SrVO3 (P2_1/m), for T = 600 K
functional: r2SCAN+U
frequency below which heat is carried in 100 nm grains (50%): 76 cm-1
frequency below which heat is carried in 100 nm grains (90%): 512 cm-1

infinite-layer CaCuO2, for T = 600 K
functional: r2SCAN
frequency below which heat is carried in 100 nm grains (50%): 153 cm-1
frequency below which heat is carried in 100 nm grains (90%): 332 cm-1

BaAlSi4O3N5 (Cmc2_1), for T = 300 K
functional: r2SCAN
frequency below which heat is carried in 100 nm grains (50%): 270 cm-1
frequency below which heat is carried in 100 nm grains (90%): 589 cm-1

RuAsO4 (I41md), at 600 K
functional: r2SCAN
frequency below which heat is carried in 100 nm grains (50%): 114 cm-1
frequency below which heat is carried in 100 nm grains (90%): 327 cm-1

Fe2Pt2O7 (Fd-3m), for T = 600 K
functional: r2SCAN+U
frequency below which heat is carried in 100 nm grains (50%): 66 cm-1
frequency below which heat is carried in 100 nm grains (90%): 241 cm-1

garnet-type Sr3Cr2Ge3O12, for T = 300 K
functional: r2SCAN+U
frequency below which heat is carried in 100 nm grains (50%): 79 cm-1
frequency below which heat is carried in 100 nm grains (90%): 195 cm-1

scandium(III) selenide (R-3), for T = 300 K
functional: r2SCAN
frequency below which heat is carried in 100 nm grains (50%): 61 cm-1
frequency below which heat is carried in 100 nm grains (90%): 147 cm-1

melilite-type Ba2CoGe2O7, for T = 600 K
functional: r2SCAN+U
frequency below which heat is carried in 100 nm grains (50%): 44 cm-1
frequency below which heat is carried in 100 nm grains (90%): 363 cm-1

CaFeF5 (P21/c), at 300 K
functional: r2SCAN+U
frequency below which heat is carried in 100 nm grains (50%): 61 cm-1
frequency below which heat is carried in 100 nm grains (90%): 346 cm-1

MgS (R3m), at 600 K
functional: r2SCAN
frequency below which heat is carried in 100 nm grains (50%): 113 cm-1
frequency below which heat is carried in 100 nm grains (90%): 213 cm-1

yttrium oxytungstate (P2_12_12_1), for T = 300 K
functional: r2SCAN
frequency below which heat is carried in 100 nm grains (50%): 57 cm-1
frequency below which heat is carried in 100 nm grains (90%): 154 cm-1

NaLiSe (Pnma), for T = 300 K
functional: r2SCAN
frequency below which heat is carried in 100 nm grains (50%): 76 cm-1
frequency below which heat is carried in 100 nm grains (90%): 117 cm-1

NaNbSe2 (P63/mmc), at 300 K
functional: r2SCAN
frequency below which heat is carried in 100 nm grains (50%): 102 cm-1
frequency below which heat is carried in 100 nm grains (90%): 176 cm-1

La2MgNiO6 (R-3), for T = 300 K
functional: r2SCAN+U
frequency below which heat is carried in 100 nm grains (50%): 105 cm-1
frequency below which heat is carried in 100 nm grains (90%): 398 cm-1

AgCoIrF6 (P-31c), for T = 300 K
functional: r2SCAN+U
frequency below which heat is carried in 100 nm grains (50%): 45 cm-1
frequency below which heat is carried in 100 nm grains (90%): 152 cm-1

DySCl (P21/c), at 300 K
functional: r2SCAN
frequency below which heat is carried in 100 nm grains (50%): 58 cm-1
frequency below which heat is carried in 100 nm grains (90%): 230 cm-1

Gd3InO6 (R-3), at 600 K
functional: r2SCAN
frequency below which heat is carried in 100 nm grains (50%): 62 cm-1
frequency below which heat is carried in 100 nm grains (90%): 150 cm-1

ordered Sr0.75Ca0.25Se (Cmmm), for T = 300 K
functional: r2SCAN+rVV10
frequency below which heat is carried in 100 nm grains (50%): 78 cm-1
frequency below which heat is carried in 100 nm grains (90%): 126 cm-1

MgSbAsO6 (P-31c), at 600 K
functional: r2SCAN
frequency below which heat is carried in 100 nm grains (50%): 114 cm-1
frequency below which heat is carried in 100 nm grains (90%): 332 cm-1

La3BiO3 (C2/m), for T = 300 K
functional: r2SCAN
frequency below which heat is carried in 100 nm grains (50%): 50 cm-1
frequency below which heat is carried in 100 nm grains (90%): 150 cm-1

Mg2CrN3 (Cmc2_1), for T = 600 K
functional: r2SCAN
frequency below which heat is carried in 100 nm grains (50%): 134 cm-1
frequency below which heat is carried in 100 nm grains (90%): 284 cm-1

normal spinel magnesium orthostannate (Fd-3m), for T = 300 K
functional: r2SCAN
frequency below which heat is carried in 100 nm grains (50%): 117 cm-1
frequency below which heat is carried in 100 nm grains (90%): 312 cm-1

Zn2SiS4 (I-42m), for T = 300 K
functional: r2SCAN
frequency below which heat is carried in 100 nm grains (50%): 62 cm-1
frequency below which heat is carried in 100 nm grains (90%): 91 cm-1

MnAs2O6 (P-31m), for T = 600 K
functional: r2SCAN+U
frequency below which heat is carried in 100 nm grains (50%): 118 cm-1
frequency below which heat is carried in 100 nm grains (90%): 418 cm-1

iodide sodalite (Na4Al3Si3O12I), for T = 600 K
functional: r2SCAN
frequency below which heat is carried in 100 nm grains (50%): 78 cm-1
frequency below which heat is carried in 100 nm grains (90%): 502 cm-1

ordered CuAlSe1.5S0.5 (C2), for T = 300 K
functional: r2SCAN
frequency below which heat is carried in 100 nm grains (50%): 46 cm-1
frequency below which heat is carried in 100 nm grains (90%): 113 cm-1

Na4Mn2O5 (Fddd), for T = 600 K
functional: r2SCAN+U
frequency below which heat is carried in 100 nm grains (50%): 102 cm-1
frequency below which heat is carried in 100 nm grains (90%): 286 cm-1

CuPtTeO6 (C2/c), for T = 300 K
functional: r2SCAN
frequency below which heat is carried in 100 nm grains (50%): 83 cm-1
frequency below which heat is carried in 100 nm grains (90%): 227 cm-1

BaLu2O4 (Cmcm), for T = 600 K
functional: r2SCAN
frequency below which heat is carried in 100 nm grains (50%): 85 cm-1
frequency below which heat is carried in 100 nm grains (90%): 174 cm-1

La4Ga6O15 (Ima2), for T = 300 K
functional: r2SCAN
frequency below which heat is carried in 100 nm grains (50%): 56 cm-1
frequency below which heat is carried in 100 nm grains (90%): 299 cm-1

CrBe2 (P6_3/mmc), for T = 600 K
functional: r2SCAN
frequency below which heat is carried in 100 nm grains (50%): 169 cm-1
frequency below which heat is carried in 100 nm grains (90%): 493 cm-1

CaBiO3 (R3), at 600 K
functional: r2SCAN
frequency below which heat is carried in 100 nm grains (50%): 45 cm-1
frequency below which heat is carried in 100 nm grains (90%): 190 cm-1